Simulation summary

We ran r2SCAN+U on MnRbF4 [P4/mmm, no. 123] and found that its calculated density is 3.72 g cm⁻³ and its energy relative to competing phases is 41 meV/atom.
When Au3Cs3As2 [R-3m, no. 166] is calculated with DFT-HSE06, the calculated E_gap is 1.92 eV.
When SnRhTa [P-62c, no. 190] is calculated with DFT-r2SCAN, the formation enthalpy is -0.27 eV atom⁻¹.
We ran DFT-r2SCAN on FeCo3S8 [R-3, no. 148] and found that its calculated density is 4.40 g cm⁻³, its energy relative to competing phases is 429 meV/atom, its cohesive energy is 3.59 eV atom⁻¹ and its density of states at the Fermi level is 0.09 per eV per atom.
When PtBiSb [P213] is calculated with DFT-r2SCAN, the formation enthalpy is -0.39 eV atom⁻¹.
When HgB2O3 [P-1, no. 2] is calculated with r2SCAN+rVV10, the bulk elastic modulus is 41 GPa.
When AuF2 [C2/m, no. 12] is calculated with DFT-HSE06, the atomic volume is 19.1 Å3/atom.
We ran DFT-r2SCAN on U2TlO6 [Fm-3m, no. 225] and found that its calculated density is 8.44 g cm⁻³ and its cohesive energy is 6.30 eV atom⁻¹.
When AlTlSi2S6 [I4/mcm, no. 140] is calculated with r2SCAN+rVV10, the shear modulus is 13 GPa and the modulus of elasticity in tension is 32 GPa.
We ran DFT-r2SCAN on Fe4Na3O8 [R-3m, no. 166] and found that its calculated density is 4.20 g cm⁻³, its energy relative to competing phases is 56 meV/atom, its cohesive energy is 4.65 eV atom⁻¹ and its density of states at the Fermi level is 0.02 per eV per atom.
When SnPtSc2 [Fm-3m, no. 225] is calculated with DFT-r2SCAN, the formation enthalpy is -0.88 eV atom⁻¹.
We ran DFT-r2SCAN on MgO [Fm-3m, no. 225] (ISPIN = 1) and found that its calculated E_gap is 5.68 eV. When MgO (rock-salt, Fm-3m) is measured, the band gap is 7.8 eV (approximate).
We ran DFT-r2SCAN on U2Si [C2/m] (no spin) and found that its atomic volume is 19.3 Å3/atom.
We ran DFT-r2SCAN on InCdAcO4 [Pnma, no. 62] and found that its magnetic moment is 0.00 μB per atom.
When IrSi3As3 [Cm, no. 8] is calculated with r2SCAN+rVV10, the formation enthalpy is -0.35 eV atom⁻¹.
We ran r2SCAN+U on Ba12Cr10O25(BO3)2 [R3] and found that its atomic volume is 14.6 Å3/atom.